{"formula": "Cs2TiF4Cl2", "sg": "C2/m", "xc": "HSE06", "calculated lowest direct band-gap energy E_dir [eV]": 5.072}